Computed values

Fe$_{3}$Au$_{5}$CoNi (Pm) was studied in DFT-PBEsol, where its avg. NN distance at the Au site (12 neighbors) equals 2.717 Å.